Computed values

| Compound | Symmetry | Case | Functional | Remark | Result |
|---|---|---|---|---|---|
| the reaction Rh(cod)(Cp)* + O* → Rh(cyclo[CCHCHCHCH])(cod)* + OH* on Rh(111) precovered with 5.1 O per nm² | - | 1.57 nm² cell, cod: 1,5-cyclooctadiene | r2SCAN+rVV10//rev-vdW-DF2 | the same calculation in rev-vdW-DF2 missed its lab check on clean surfaces' barriers; the barrier may be too high, as the path starts above the reactants' lowest state; a lower path, on which other bonds change too, may exist; the slab's lower magnetic state isn't used | activation energy Ea (reference: reactants adsorbed separately) 1.50 eV |
| rhombohedral Sb2Te3 | R-3m | interstitial Ta | r2SCAN+rVV10 with HSE06 band edges | an unsure finite-size correction; a lower state may be missing; a charge may not be stable; such peaks were too low in GaN; this method missed its lab check on levels | free-to-bound emission peak (radiative electron capture, initial q = +3) 0.19 eV |
| HCOOH on a Si(100)-(2×1) slab whose dimer atoms each carry one H | - | coverage 0.85 per nm², reacted: CH3O2 (with H from the surface, on Si) | r2SCAN+rVV10 | not checked against measurements; other products may be lower | energy change on reactive adsorption of the gas-phase molecule (negative if exothermic) -1.14 eV |
| gas-phase dissociative electron attachment e⁻ + MoMeCl3 → MoCl3 + CH3⁻ | - | - | CCSD(T)//ωB97X-D3(BJ) | not checked against measurements | thermodynamic threshold (T = 0 K) 2.19 eV |
| OH/H-terminated Ge(100)-(2×1) (one of each per dimer, all OH on the same side of the dimer row) | - | band of the O-H stretch of OH bonded to Ge and Hf (one mode per cell) at the reacting site after the step O-H* + HfCl4 → O-HfCl3* + HCl, 1.3 nm² supercell | r2SCAN+rVV10 | the product may have lower forms | harmonic vibrational frequency 3634 cm⁻¹; band position with Morse anharmonic correction 3438 cm⁻¹; harmonic band position after H → D exchange 2644 cm⁻¹ |
| Sr₂TiO₄ in the Ruddlesden-Popper structure with 2 substitutional Pb on the Sr sublattice per 4-formula-unit cell | - | lowest arrangement found, stress-free, space group P-1, the ideal Ruddlesden-Popper cell's axes a ≤ b | PBEsol on r2SCAN+rVV10 geometries | this method missed its lab check | high-frequency dielectric constant along a 5.90; high-frequency dielectric constant along b 5.76; optical dielectric constant along the c axis 5.36 |
| the gas-phase ion-pair formation e⁻ + LaHCl2 → LaCl2⁺ + H⁻ + e⁻ | - | - | B2GP-PLYP-D3(BJ)//ωB97X-D3(BJ) | not checked against measurements | thermodynamic threshold (T = 0 K) 8.18 eV |
| V_O at the 180° (100) DW in polar o-phase ZrO₂ (Pca2_1) | - | with the tetragonal pattern reversed and the polar layers in register, charge 0, defect at (0.25, 0.75, 0.25) of the non-polar parent's cell, 3-fold O site, one defect per 51 Å² of wall | r2SCAN+rVV10 | not checked against measurements | absolute energy difference between the two domains 0.000 eV |
| gaseous TaF3(OH)⁻ | - | anion of: trifluoro(hydroxo)tantalum | ωB97M-V//ωB97X-D3(BJ) | - | multiplicity of the most stable spin state 1 |
| amorphous In-Ga oxide (In:Ga = 1:1) | - | Ga atom (bonded to 4 O; 3.56 Å from the defect) at an O vacancy holding one H (charge -1; as H on metal; the missing O was bonded to 3 In and 1 Ga; nearest metals Ga at 1.7 Å, In at 1.8 Å, In at 2.5 Å, Ga at 3.6 Å and Ga at 3.7 Å) | r2SCAN meta-GGA | not checked against measurements; a learned potential made the glass; metals trap two of the electrons, and in HSE06 such forms are almost never as stable as charge +1; without the cell's charged background, about 0.2 eV higher per unit of positive charge; with the core hole its sign may differ | Ga 1s XPS binding energy shift (initial-state approximation) referenced to the mean of all Ga sites in the defect-free film -0.13 eV; initial-state ΔBE(Ga 1s) vs. the same atom without the defect -0.19 eV |
| wurtzite ZnO | P63mc | F on O's site next to a vacancy of Zn, in its lowest form at each charge | HSE06 hybrid DFT | not checked against measurements | formation energy change ΔE_form of the defect in charge state 0 for a -1.5% hydrostatic change in cell volume 64 meV; formation energy change ΔE_form of the defect in charge state 0 for a +1.5% hydrostatic change in cell volume -82 meV; strain-induced shift in formation energy under -2% in-plane biaxial strain on (001), charge state q = 0 68 meV; strain-induced shift in formation energy under +2% in-plane biaxial strain on (001), charge state q = 0 -167 meV; change in defect formation energy at -1% strain under uniaxial stress along [100] for charge state 0, most favorable orientation 2 meV; change in defect formation energy at +1% strain under uniaxial stress along [100] for charge state 0, most favorable orientation -26 meV |
| B₃V₂ | Cmcm, no. 63 | - | RPBE | not checked against measurements | Sharvin conductance per unit area through the (001) plane 0.858 ×10¹⁵ S/m²; Sharvin conductance per unit area through the (100) plane 0.732 ×10¹⁵ S/m²; Sharvin conductance per unit area through the (010) plane 0.603 ×10¹⁵ S/m²; Sharvin conductance per unit area through the (110) plane 0.729 ×10¹⁵ S/m²; Sharvin conductance per unit area through the (101) plane 0.761 ×10¹⁵ S/m²; Sharvin conductance per unit area through the (011) plane 0.854 ×10¹⁵ S/m² |